When the P21/c monoclinic phase of ZrO<sub>2</sub> with La dopants at 6.25% of cation sites and charge-neutralizing O vacancies at 1.56% of sites (clamped to the polar phase's (001) plane at 0% biaxial strain, in its own lowest orientation, one quasi-random Zr30La2O63 cell) is calculated with r²SCAN+rVV10, the mean q<sub>B</sub>(Zr) is 2.67 e. We ran r²SCAN+rVV10 on tetragonal Hf<sub>0.5</sub>Zr<sub>0.5</sub>O<sub>2</sub> in P42/nmc with Ga at 3.12% and Sc at 3.12% of the cation sites and O vacancies at 1.56% of the O sites for charge neutrality (stress-free, one quasi-random Hf15Zr15GaScO63 cell) (remark: the tetragonal cell is distorted, and is tetragonal only on average) and found that its mean q<sub>B</sub>(Zr) is 2.70 e.